DFT-r2SCAN predicts that barium aluminum niobate [Fm-3m, no. 225] has a strongest IR peak position of 269 cm-1, an IR intensity of the most intense mode of 10432 km/mol, an infrared intensity sum of 12100 km/mol and a maximum polar LO phonon wavenumber of 675 cm-1.

DFT-r2SCAN gives PrPS [Pnma, no. 62] (300 K) a grain-interior phonon thermal conductivity parallel to a at 100 nm grain size of 4.0 W/(m K), an intragranular κ_lat along the b axis (grain size 100 nm) of 5.6 W/(m K) and a c-axis lattice thermal conductivity of a single 100 nm grain of 1.9 W/(m K).